Simulation summary

r2SCAN+rVV10 shifted to the HSE06 gap predicts that C8H6Cl2HgN4 (P2/c) has an onset of direct absorption at 1 per μm of 4.06 eV, a calculated onset above band gap of 0.34 eV, an onset of direct absorption at 10 per μm of 4.29 eV, a direct absorption at 589 nm of 0.00 per μm and an efficiency of an ideal solar cell 0.5 μm thick by direct absorption of 0.0 %.
r2SCAN+rVV10 shifted to the HSE06 gap predicts that KBaNbS4 (Pnma) has an onset of direct absorption at 1 per μm of 3.02 eV, a calculated onset above band gap of 0.05 eV, an onset of direct absorption at 10 per μm of 3.31 eV, a direct absorption at 589 nm of 0.00 per μm and an efficiency of an ideal solar cell 0.5 μm thick by direct absorption of 4.2 %.
r2SCAN+rVV10 shifted to the HSE06 gap predicts that Rb2AlBr5 (I4mm) has an onset of direct absorption at 1 per μm of 4.86 eV, a calculated onset above band gap of 0.43 eV, an onset of direct absorption at 10 per μm of 5.85 eV, a direct absorption at 589 nm of 0.00 per μm and an efficiency of an ideal solar cell 0.5 μm thick by direct absorption of 0.0 %.
r2SCAN shifted to the HSE06 gap predicts that GdIrH6 (R-3m) has an onset of direct absorption at 1 per μm of 3.32 eV, a calculated onset above band gap of 0.33 eV, an onset of direct absorption at 10 per μm of 3.94 eV, a direct absorption at 589 nm of 0.00 per μm and an efficiency of an ideal solar cell 0.5 μm thick by direct absorption of 2.1 %.
r2SCAN+U shifted to the HSE06 gap gives MgFeO(BO3) (Pnma) an onset of direct absorption at 1 per μm of 3.53 eV, a calculated onset above band gap of 0.06 eV, an onset of direct absorption at 10 per μm of 3.72 eV, a direct absorption at 589 nm of 0.00 per μm and an efficiency of an ideal solar cell 0.5 μm thick by direct absorption of 1.1 %.
r2SCAN shifted to the HSE06 gap gives Rb2TcF7 (Pmmn) an onset of direct absorption at 1 per μm of 3.94 eV, a calculated onset above band gap of 0.02 eV, an onset of direct absorption at 10 per μm of 6.49 eV, a direct absorption at 589 nm of 0.00 per μm and an efficiency of an ideal solar cell 0.5 μm thick by direct absorption of 0.0 %.
r2SCAN+rVV10 shifted to the HSE06 gap predicts that C5H9Cl4FeN2 (P2_1) has an onset of direct absorption at 1 per μm of 3.42 eV, a calculated onset above band gap of 0.03 eV, an onset of direct absorption at 10 per μm of 3.96 eV, a direct absorption at 589 nm of 0.00 per μm and an efficiency of an ideal solar cell 0.5 μm thick by direct absorption of 1.4 %.
r2SCAN+rVV10 shifted to the HSE06 gap predicts that C11H12O4 (Cc) has an onset of direct absorption at 1 per μm of 4.60 eV, a calculated onset above band gap of 0.00 eV, an onset of direct absorption at 10 per μm of 4.65 eV, a direct absorption at 589 nm of 0.00 per μm and an efficiency of an ideal solar cell 0.5 μm thick by direct absorption of 0.0 %.
r2SCAN+U shifted to the HSE06 gap gives AgNi2GaF8 (Cmmm) an onset of direct absorption at 1 per μm of 3.81 eV, a calculated onset above band gap of 0.48 eV, an onset of direct absorption at 10 per μm of 5.26 eV, a direct absorption at 589 nm of 0.00 per μm and an efficiency of an ideal solar cell 0.5 μm thick by direct absorption of 0.2 %.
r2SCAN+U shifted to the HSE06 gap gives Ba(VO)2(AsO4)2 (Cc) an onset of direct absorption at 1 per μm of 3.95 eV, a calculated onset above band gap of 0.12 eV, an onset of direct absorption at 10 per μm of 6.00 eV, a direct absorption at 589 nm of 0.00 per μm and an efficiency of an ideal solar cell 0.5 μm thick by direct absorption of 0.1 %.
r2SCAN shifted to the HSE06 gap + spin-orbit coupling gives Tl2BaP4O12 (I-4) an onset of direct absorption at 1 per μm of 5.51 eV, a calculated onset above band gap of 0.27 eV, an onset of direct absorption at 10 per μm of 5.56 eV, a direct absorption at 589 nm of 0.00 per μm and an efficiency of an ideal solar cell 0.5 μm thick by direct absorption of 0.0 %.
r2SCAN+U shifted to the HSE06 gap gives MgV4O10 (P-1) an onset of direct absorption at 1 per μm of 3.25 eV, a calculated onset above band gap of 0.02 eV, an onset of direct absorption at 10 per μm of 3.38 eV, a direct absorption at 589 nm of 0.00 per μm and an efficiency of an ideal solar cell 0.5 μm thick by direct absorption of 2.5 %.
r2SCAN shifted to the HSE06 gap gives Na4(SeO4)2·3H2O (Fdd2) an onset of direct absorption at 1 per μm of 6.49 eV, a calculated onset above band gap of 0.55 eV, an onset of direct absorption at 10 per μm of 7.07 eV, a direct absorption at 589 nm of 0.00 per μm and an efficiency of an ideal solar cell 0.5 μm thick by direct absorption of 0.0 %.
r2SCAN+U shifted to the HSE06 gap predicts that Li2AgCrCl6 (R3) has an onset of direct absorption at 1 per μm of 3.25 eV, a calculated onset above band gap of 0.10 eV, an onset of direct absorption at 10 per μm of 3.32 eV, a direct absorption at 589 nm of 0.00 per μm and an efficiency of an ideal solar cell 0.5 μm thick by direct absorption of 2.3 %.
r2SCAN shifted to the HSE06 gap predicts that Ra3Tc2O8 (R-3m) has an onset of direct absorption at 1 per μm of 2.86 eV, a calculated onset above band gap of 0.12 eV, an onset of direct absorption at 10 per μm of 3.05 eV, a direct absorption at 589 nm of 0.00 per μm and an efficiency of an ideal solar cell 0.5 μm thick by direct absorption of 6.0 %.
r2SCAN+rVV10 shifted to the HSE06 gap predicts that C9H14Cl3HgN (Ama2) has an onset of direct absorption at 1 per μm of 4.46 eV, a calculated onset above band gap of 0.07 eV, an onset of direct absorption at 10 per μm of 4.88 eV, a direct absorption at 589 nm of 0.00 per μm and an efficiency of an ideal solar cell 0.5 μm thick by direct absorption of 0.0 %.